r2SCAN+rVV10 predicts that Sr/Ta co-doped orthorhombic Pbcn Hf0.5Zr0.5O2 with 3.12% Sr and 6.25% Ta on the cation sites (stress-free, one quasi-random Zr15Hf14Ta2SrO64 cell) has an effective coordination number of Ta of 5.7, a mean bond distance of Ta to its bonded neighbours of 1.992 Å, an effective coordination number of Hf of 5.8, a mean bond distance of Hf to its bonded neighbours of 2.081 Å, an effective coordination number of Zr of 5.7 and a mean bond distance of Zr to its bonded neighbours of 2.094 Å. r2SCAN+rVV10 predicts that tetragonal (P42/nmc) HfO2 with Ca on 6.25% of the cation sites and Ta on 12.5% of the cation sites (stress-free, one quasi-random Hf26Ta4Ca2O64 cell) (remark: the tetragonal cell is distorted, and is tetragonal only on average) has an effective coordination number of Ta of 5.5, a mean bond distance of Ta to its bonded neighbours of 1.976 Å, an effective coordination number of Hf of 6.3, a mean bond distance of Hf to its bonded neighbours of 2.119 Å, an effective coordination number of Ca of 7.6 and a mean bond distance of Ca to its bonded neighbours of 2.350 Å.